Computed values

| compound | theory | remark | thermochemical threshold energy at 0 K [eV] |
|---|---|---|---|
| the gas-phase dissociative electron attachment e⁻ + AlMe2(OSiH3) → AlMe(OSiH3)⁻ + CH3 | B2GP-PLYP-D3(BJ)//ωB97X-D3(BJ) | not checked against measurements | 2.28 |
| gas-phase dissociative ionization e⁻ + PHMe2 → PMe2 + H⁺ + 2 e⁻ | CCSD(T)//ωB97X-D3(BJ) | not checked against measurements | 16.98 |